First-principles data

Task: estimate the HSE06 result for the Zn_Al–Y_Al center in wurtzite aluminium nitride (P6₃mc) (charge 0, spin 1/2, about Cs symmetry, nucleus: Al with 4 N at 1.85 to 1.89 Å, 1.87 Å from the atom with the most spin, mean of 2 alike).
Answer: ²⁷Al C_Q -4.78 MHz, asymmetry parameter of the electric-field-gradient (EFG) tensor 0.67, spin density integrated over the atom's Voronoi cell -0.003 electrons, s-orbital spin population in the atom's PAW sphere -0.003 electrons, p contribution to the site's PAW-sphere spin magnetisation -0.005 electrons and d-orbital spin population in the atom's PAW sphere 0.003 electrons

Q: What does HSE06 give for the Y_Al–Si_Al center in alpha-aluminum(III) oxide (R3̄c) (charge 0, spin 1/2, about C3 symmetry, nucleus: Al with 6 O at 1.77 to 2.11 Å, 2.91 Å from the atom with the most spin, mean of 3 alike) (remark: this charge is never the stable one)?
A: The ²⁷Al C_Q is -8.18 MHz, the asymmetry parameter of the electric-field-gradient (EFG) tensor is 0.46 and the spin density integrated over the atom's Voronoi cell is -0.001 electrons.